Calculated properties

Formula  Symmetry  Theory  Result
promethium nitride (PmN)  Fm-3m, no. 225  DFT (r2SCAN)  shear modulus G 108.3 GPa; tensile modulus 263 GPa
Ac1 B6  Pm-3m, no. 221  DFT (r2SCAN)  incompressibility 179 GPa
Ti2NbO6  P42/mnm  DFT (r2SCAN)  incompressibility 227 GPa
Au1 K1 Se2  P4/mbm, no. 127  strained cells' levels (r²SCAN, without spin-orbit coupling)  DP constant for holes 1.1 eV